Computed values

[HSE06] Li₈Se₃SO₁₆ [No. 3]: volume = 11.9 Å³/atom
[BLYP] LaCoH₆ [No. 166]: highest zone-centre vibration of the computed cell = 1890 cm⁻¹
[PET-OMat-S (machine-learned potential)] MoNbCN [No. 123]: shear modulus (Hill average) = 124.3 GPa, Young's modulus (Hill average) = 327.3 GPa, elastic constant C11 = 429.1 GPa, elastic constant C12 = 287.3 GPa, elastic constant C13 = 160.4 GPa, elastic constant C33 = 600.8 GPa
[PET-OMat-S (machine-learned potential)] ZrWTi2Si4 [Pmmm]: formation energy = -0.34 eV/atom
[PBEsol+DMFT] MoPtGa [No. 65], +2% uniaxial strain along [100]: largest lasting moment of a d shell in the paramagnet = 0.201 μB, largest instantaneous moment of a d shell = 1.789 μB, mass enhancement of the quasiparticles = 1.144
[r2SCAN] LiAg₂Cl₃ [No. 63]: density = 4.535 g/cm³, mean distance to the nearest neighbour = 2.613 Å, lattice constant a = 5.458 Å, lattice constant b = 16.33 Å, lattice constant c = 5.408 Å
[revPBE0] LuI₃O₉ [No. 14], on the lattice of EuI3O9: computed band gap = 5.36 eV
[SevenNet-0 (machine-learned potential)] Ti₅Nb [No. 38], -3% uniaxial strain along [001] (remark: doubtful): volume = 17.3 Å³/atom
[rev-vdW-DF2] HfO₃ [No. 63], -1% biaxial strain in the (010) plane: computed smallest direct gap = 3.089 eV
[LDA] MoSn₂S₂Se₄ [No. 156] (remark: doubtful: it includes the strain energy of another functional's geometry): formation energy = -0.35 eV/atom
[CAM-B3LYP] stannite Cu2ZnGeSe4 [I-42m], +2% biaxial strain in the (100) plane: energy relative to the unstrained cell = 4.604 meV/atom, mean in-plane stress, positive in tension = 1.635 GPa
[RPA@r2SCAN] TiNb₂Si₂ [No. 127]: formation energy = -0.75 eV/atom